Simulation summary

## wurtzite ZnO (P6$_3$mc, No. 186), Zn-site Ir, charge 0, spin 3/2, about C3v symmetry, nucleus: Ir with 4 O at 2.13 to 2.15 Å, part of the defect and with the most spin
r2SCAN on HSE06 geometries results
remark: transition-metal guests' couplings missed their lab check; the orbital term is left out, and may be large; the isotropic part lacks core polarization; in a test radical the isotropic part was over 25% off the all-electron value
axial ¹⁹³Ir hyperfine coupling b (A∥ = a + 2b): 0.82 MHz

## a single Pt adatom on bare monoclinic HfO2(-111)
r2SCAN+rVV10 results
remark: the adatom is metastable, as it's lower once it enters or rearranges the surface
distance to the nearest O atom (at its lowest site): 2.03 Å
height above the clean surface's outermost atom (at its lowest site): 0.14 Å
Bader charge (at its lowest site): -0.05 e
magnitude of its Hirshfeld spin moment (at its lowest site): 0.00 μB

## NH2NH adsorbed on Ru(10-15) precovered with 5.9 C2H5 per nm², 1.35 nm² cell
rev-vdW-DF2 results
remark: the layer rearranges into a higher form than its reference, and a lower one may exist; the layer has a lower arrangement that the search missed; the search may have missed a lower arrangement of the layer
net Bader charge on the adsorbate: -0.32 e
work function change on adsorption: -0.46 eV
highest harmonic wavenumber of the adsorbate: 3318 cm-1

## an O vacancy near the interface of GeO2 on Ge(111), 3.0 Å into the amorphous GeO2 from interface 1, at a site bonded to 2 Ge, Fermi level at the VBM of Ge, against O2 molecules
HISS results
remark: one site in one model; not checked against measurements
formation energy (charge +1): 5.26 eV
formation energy (charge 0): 3.42 eV

## Si0.5Ge0.5(100)-(2×1), with one Cl on each dimer atom, one impact of a neutral 50 eV Ar atom, incident at 75° from the normal, on a line that passes 1.85 Å from Cl 1.9 Å above the top and 1.08 Å from Cl 2.0 Å above the top, slab at 0 K, depths below the host's highest atom, negative above it
r2SCAN molecular dynamics results
remark: one trajectory, not a mean
kinetic energy of the slab (at 25.9 fs): 0.00 eV
kinetic energy of the slab (at 30.1 fs): 0.00 eV
kinetic energy of the slab (at 68.2 fs): 1.30 eV
kinetic energy of the slab (at 84.8 fs): 2.76 eV
kinetic energy of the slab (at 104 fs): 4.25 eV
kinetic energy of the slab (at 140.4 fs): 2.95 eV

## clean Si(001)-2×1, strained by +1.5% in its plane, reaction Pb (adatom) + Si (top layer) → Pb (top layer) + Si (adatom) (an adatom's exchange into the top layer), 2.44 nm² cell
r2SCAN+rVV10 results
remark: a bare dimer is flat rather than buckled in some state; on this stretched face a flat dimer may be lower
zero-point correction to the reaction energy: -0.01 eV

## α-Al2O3 (R-3c), N on O's site next to interstitial Cu, charge +3, spin 3/2, about C1 symmetry, nucleus: O with 4 Al at 1.90 to 2.12 Å and 1 Cu at 1.91 Å, 2.73 Å from the atom with the most spin
r2SCAN on HSE06 geometries results
quadrupole coupling eQVzz/h of ¹⁷O: -3.51 MHz
net spin on the atom (in its Voronoi cell): 0.175 electrons

## 4H-SiC, complex of C-site B and a H interstitial defect, on the quasi-cubic site of C, net spin 1 μB at charge -1 and 0 μB at charge -2
hybrid DFT (HSE06) results
remark: one charge is never the lowest (negative U); the pair isn't bound at some charges
transition level above valence band (-1/-2): 2.30 eV
transition level below conduction band (-1/-2): 0.84 eV